1. SiOCH model surface of methylated a-SiO2 (2.8 Si-CH3/nm², 1.4 OH/nm²), reaction O-H* + Si3H8 → O-SiH(SiH3)2* + H2, 1.45 nm² cell, gas at 10 Pa: transition-state theory on r2SCAN+rVV10 (remark: this method missed its lab check on sticking probabilities; one patch of a glass that a learned potential made; the slab may have a lower form) Arrhenius activation energy at 250 °C, relative to the adsorbed state 1.46 eV, log10(ν / s⁻¹) of the reaction out of the adsorbed state at 250 °C 12.0, log10(k/s⁻¹) from the adsorbed state at 250 °C -2.1, log10 kr (reverse reaction, kr in s⁻¹) at 250 °C -9.8, base-10 logarithm of the reactive sticking coefficient, 250 °C -15.3